r²SCAN+rVV10 run on benzaldehyde adsorbed on α-cristobalite SiO2(101) with 4.9 single silanols per nm², adsorbed as the whole molecule, 0.61 per square nanometre finished: shortest O-H···O hydrogen bond length, from surface H to acceptor O = 1.71 Å, largest change in C-C bond length on adsorption = -0.021 Å, largest change in C–O bond distance upon adsorption = 0.020 Å, largest change in C–H bond distance upon adsorption = -0.013 Å
r²SCAN+rVV10 run on isolated Bi atom on a suspended pristine InSe monolayer, at the saddle point for penetration through the sheet finished: ΔE_def(sheet) = 2.93 eV
RPBE + transition-state theory with a kT/h prefactor run on gallium dangling bond back-bonded to three nitrogen atoms near the interface of SiO2 on polar Al0.25Ga0.75N faces, 0.6 Å into the Al0.25Ga0.75N from interface 1, the metal face, (0001), of Al0.25Ga0.75N against SiO2, total charge 0, reaction: among the atoms of Ga• + HF, a step that breaks O-H and forms O-H (remark: one path at one site in one model; a more direct path may be much lower; more than one step, with one saddle converged; not checked against measurements) finished: base-10 logarithm of the reverse rate constant (s⁻¹) including zero-point energy at 125 °C = 10.2, base-10 logarithm of the reverse rate constant (s⁻¹) including zero-point energy at 400 °C = 11.6
HSE06 (relaxed in HSE06) + transition-state theory with r²SCAN prefactors run on oxygen vacancy in amorphous In–Ga–Zn–O (In:Ga:Zn = 1:4:1), average of all samples (remark: a learned potential made the glass; not checked against measurements) finished: log10 diffusion coefficient (cm²/s) of the defect with charge +2 at T = 100 °C = -21.7, log10 diffusion coefficient (cm²/s) of the defect with charge +2 at T = 200 °C = -17.5, log10 diffusion coefficient (cm²/s) of the defect with charge +2 at T = 300 °C = -14.7, log10 diffusion coefficient (cm²/s) of the defect with charge +2 at T = 400 °C = -12.8
r²SCAN+rVV10 run on NiCl2(10-14) + 1 NiCl2 unit, reaction Ni* + 2 Cl* + 2 Hhfac(g) → Ni(hfac)2(g) + 2 HCl(g) at the added Ni atom (originally bonded to 4 Cl), cell area 1.44 nm² (remark: this method missed its lab check on which materials etch; a structure isn't fully relaxed; another spin state is close in energy) finished: overall energy of reaction per atom etched = 0.55 eV
transition-state theory on rev-vdW-DF2//r²SCAN+rVV10 run on amorphous HfO2 with 6.7 OH per nm², reaction O-H* + Ru(EtCp)(NC4H4) → O-Ru(EtCp)* + pyrrole (Ru(EtCp)(NC4H4) = (ethylcyclopentadienyl)(pyrrolyl)ruthenium), 1.19 nm² cell, gas at 10 Pa (remark: not checked against measurements; one patch of a glass that a learned potential made) finished: Ea for desorption of the gaseous product (Arrhenius, 250 °C) = 0.54 eV, base-10 logarithm of the product desorption rate constant in s⁻¹ at 250 °C = 12.2
r2SCAN run on nitrogen incorporated in place of oxygen in a low-density amorphous InGaZnO4 network (mass density 4.75 g/cm³), charge +1, as N bonded to an O, with O bonded to Ga at 1.91 Å, In at 2.33 Å, and N bonded to Ga at 1.96 Å, In at 2.22 Å, In at 2.31 Å (remark: a learned potential made the glass) finished: d_O-N = 1.509 Å, maximum harmonic wavenumber ν̃_max of the defect atoms, host held fixed = 815 1/cm, q_Bader of that O = -0.92 e, q_Bader of that N = -0.87 e
RPBE on r²SCAN geometries run on RuAl (space group No. 221), Zn diffusion by exchange with a vacancy, replacing aluminum, with an aluminum-site vacancy as its partner (remark: not checked against measurements; a structure wasn't relaxed in its final electronic state; the vacancy wasn't relaxed in its final electronic state) finished: binding energy of the solute–vacancy pair (positive values mean binding) = 0.23 eV
r²SCAN+rVV10 run on 1T-HfS2 (space group P-3m1), Sn on S's site (remark: this charge state isn't settled) finished: nearest-neighbour Sn–Hf distance, charge state -2 = 2.81 Å, magnitude of the Sn displacement from its lattice site for defect charge -2 = 0.54 Å
RPBE run on Ir(100) with a single Ir adatom (remark: the same calculation in r2SCAN+rVV10 missed its lab check on barriers) finished: ΔE_hop, easy direction = 1.069 eV, activation barrier for atomic exchange between the adatom and the surface layer = 0.530 eV
PBE0-D3(BJ)/SMD//B3LYP-D4 run on the aqueous cleavage of the Ge-Ge bond of Ge(GeH3)(SiH3)(OH)-GeH3 (a cluster model of SiGe) by HF, 3 further explicit waters, etchant at 1 mol/L, direct path with no adduct (remark: this method missed its lab check; ωB97M-V's barriers for Ge and SiGe are far above those from measured etch rates) finished: ΔG‡(25 °C, largest rise from reactants or any earlier minimum) = 135.2 kJ mol⁻¹, log₁₀(k_TST/s⁻¹) per bond (25 °C, [etchant] = 1 M) = -10.9
r²SCAN molecular dynamics run on uncovered Mo(110) substrate, one impact of a neutral 25 eV Ar atom, incident along the normal, aimed at a point 0.1 Å from the middle of the widest gap between the top atoms, on a line that passes 1.56 Å from Mo at the top and 1.72 Å from Mo at the top, slab at 0 K, at the moment of the greatest force on the projectile (remark: one trajectory, not a mean) finished: force acting on the projectile = 20.0 eV/Å, rNN(projectile–Mo) = 1.80 Å, depth of the projectile relative to the highest host atom (positive below, negative above) = -0.70 Å, kinetic energy carried by the projectile = 9.79 eV
transition-state theory on RPBE with rev-vdW-DF2's prefactor run on single Rh adatom on unpassivated Ti-terminated TiN(111) (remark: the same calculation in r2SCAN+rVV10 missed its lab check on barriers; the program warned about an electronic state; the slab's magnetism may be an artefact) finished: per-path rate constant for hopping in the lowest-barrier direction at 25 °C = 7.2e+08 s⁻¹, per-path rate constant for hopping in the lowest-barrier direction at 100 °C = 3.4e+09 s⁻¹, per-path rate constant for hopping in the lowest-barrier direction at 250 °C = 2e+10 s⁻¹, per-path rate constant for hopping in the lowest-barrier direction at 400 °C = 5.5e+10 s⁻¹
r²SCAN ΔSCF on r²SCAN+rVV10 geometries run on bare NiSi(010), in the setting Pnma, whose b is the shortest axis, surface Si atom (bonded to H, 4 Ni and Si; 0.1 Å above the adsorbate-free surface's top heavy atom) beside reacted HF (split into F (on Si) and H (on Si)), coverage 0.89 per nm² (remark: its lab check passed, but had no case like this; the thin slab distorts; the surface is metastable, as it has a lower form; other products may be lower) finished: Si 2p3/2 BE (vs. EF, one-point calibration to experiment) = 99.09 eV, Si 2p3/2 CLS relative to the substrate component = -0.47 eV, initial-state term of ΔEB(Si 2p3/2) relative to the substrate line = -0.57 eV, ΔBE_final(Si 2p3/2) vs. substrate peak = 0.10 eV
ωB97M-V//r²SCAN+rVV10 run on ZnMe2 adsorbed on hydroxylated wurtzite ZnO(0001), with 5.6 bridging OH per nm², adsorbed as the whole molecule, 0.92 per square nanometre (remark: not checked against measurements; the slab has an unscreened polarization field; at best metastable, as a reacted form is lower in r2SCAN+rVV10; a bond of the surface opens) finished: ΔE_ads (negative means binding) = -0.95 eV
r²SCAN ΔSCF on r²SCAN+rVV10 geometries run on clean GaN(10-10), surface Ga atom (bonded to 3 N, and to C of the adsorbate; 0.2 Å above the adsorbate-free surface's top heavy atom) beside reacted SiMe3Cl (split into C2H6ClSi (on Ga and N) and CH3 (on Ga)), at a coverage of 1.01/nm² (remark: its lab check passed, but had no case like this; other products may be lower) finished: Ga 2p3/2 CLS relative to the substrate component = 0.39 eV, initial-state term of ΔEB(Ga 2p3/2) relative to the substrate line = 0.25 eV, ΔBE_final(Ga 2p3/2) vs. substrate peak = 0.14 eV
r²SCAN+rVV10 run on Rh_3/TiC(100) (clean surface) (remark: this method missed its lab check; reactions weren't searched for, so a lower one may exist) finished: energy of the surface-bond-breaking configuration relative to the lowest-energy intact configuration = -0.18 eV
transition-state theory on optB88-vdW//r²SCAN+rVV10 run on bare (110) face of tungsten, reaction HfCl4 → HfCl3* + Cl* at a full inhibitor layer of 1,2,4-triazole (bound by triazole → C2H3N3*; 2.7 per nm²), 1.48 nm² slab cell, gas phase at 10 Pa (remark: not checked against measurements; the product can fall back, so it assumes a further step that takes 1 s; with estimated vibrations) finished: base-10 logarithm of the per-site net rate in s⁻¹ at 150 °C, assuming no competing reactions = 3.7, base-10 logarithm of the per-site net rate in s⁻¹ at 250 °C, assuming no competing reactions = 3.1, base-10 logarithm of the per-site net rate in s⁻¹ at 350 °C, assuming no competing reactions = 1.8
HISS run on Ga dangling bond with two As and one O back-bond near the Al2O3/Ga-terminated GaAs(001) interface, 0.5 Å into the GaAs from interface 2, the lower cation-terminated (001) face of GaAs against Al2O3, total charge +1, reaction: Ga-H → bare Ga + H in a nearby bond (remark: one path at one site in one model; not checked against measurements) finished: energy of the transition state relative to the neutral passivated site alone and a hole at the valence edge of GaAs = 1.59 eV, energy of the final state relative to the neutral passivated site alone and a hole at the valence edge of GaAs = 1.43 eV
HSE06 run on MgO, Ti at the Mg position, ground-state structure at each charge state q (remark: the supercell may bias an open shell's anisotropy; not checked against measurements) finished: (+2/+1) charge transition level above the VBM at -1.5% hydrostatic volume change = 3.062 eV, (+2/+1) charge transition level above the VBM at +1.5% hydrostatic volume change = 3.088 eV, charge transition level ε(+2/+1) relative to the VBM at -2% biaxial strain in the (001) plane, most favorable defect orientation = 2.998 eV, charge transition level ε(+2/+1) relative to the VBM at +2% biaxial strain in the (001) plane, most favorable defect orientation = 3.049 eV, ε(+2/+1) − E_VBM for the lowest-energy orientation under [110] uniaxial stress at -1% strain = 3.032 eV, ε(+2/+1) − E_VBM for the lowest-energy orientation under [110] uniaxial stress at +1% strain = 3.026 eV
ωB97M-V//ωB97X-D3(BJ) run on the gas-phase dissociation SnOCl⁺ (rearranged) → SnCl⁺ + O (remark: not checked against measurements) finished: dissociation energy at 0 K = 1.87 eV
r²SCAN with semicore states run on amorphous In2O3, O atom (bonded to 3 In at 2.04 to 2.18 Å), defect-free, quenched sample 1 (remark: such values missed their lab check; a learned potential made the glass) finished: ¹⁷O NMR quadrupolar coupling parameter C_Q = 3.43 MHz
r²SCAN+rVV10 run on amorphous Ta3N5, reaction Ta-N + H2O → Ta-OH + H-N of one molecule with one Ta-N bond, at one 1.93 Å bond picked for a low transition state and for a low product, with the attacked Ta bonded to 6 N, and the leaving N to 2 Ta at an angle of 145° to the bond, with the molecule beside it, before it reacts (remark: a learned potential made the glass; other bonds change too) finished: distance between the attacked Ta and the leaving N = 2.00 Å, Ta(attacked)–O(molecule) distance = 2.66 Å, O(molecule)–H(transferred) distance = 1.01 Å, N(leaving)–H(transferred) distance = 1.72 Å
ωB97M-V//ωB97X-D3(BJ) run on gas-phase dissociation Y(tBu)Cl2⁺ → YCl2⁺ + tBu (remark: not checked against measurements) finished: dissociation energy at 0 K = 1.83 eV